HSE06 run on Sc6YN7 (I4/mmm) finished: ρ_calc = 4.581 g/cm^3, mean nearest-neighbor separation = 2.221 Å, unit-cell parameter a = 3.227 Å, c = 31.80 Å, ⟨dNN⟩ (Y site, 6-fold coordination) = 2.324 Å
SevenNet-0 (machine-learned potential) run on F6HgInRb (P312) finished: atomic volume = 21 A^3/atom
PBEsol run on Pt4S7Te (R3m), at the lattice parameters of Mo4S7Te finished: lowest ω_opt(Γ) (< 0 if imaginary) = 67.75 cm-1
PBEsol run on Y2Pt3PdSi2 (P3m1) finished: DOS near EF (about ±0.2 eV) = 0.431 states/eV per atom, Voigt–Reuss–Hill shear modulus = 58.40 GPa, VRH-averaged elastic modulus E = 154.9 GPa, C11 = 250.5 GPa, C12 = 149.7 GPa, C13 = 95.19 GPa
HSE06 run on AlIr2Ti (Fm-3m) (remark: without LO-TO splitting) finished: top zone-centre optical mode = 318 cm-1
PBEsol run on GeSi7 (Pm) finished: unit-cell parameter a = 6.351 Å, unit-cell edge length b = 3.842 Å, c = 6.654 Å, ρ_calc = 2.753 g/cm^3, mean nearest-neighbor separation = 2.351 Å, angle between the a and c axes of the conventional cell = 90.00 deg
PBEsol run on As5Ga6Sb (Pmm2) finished: atomic volume = 24 A^3/atom
MACE-MPA-0 (machine-learned potential) run on MoNi (Pmma) (remark: without LO-TO splitting) finished: top zone-centre optical mode = 201 cm-1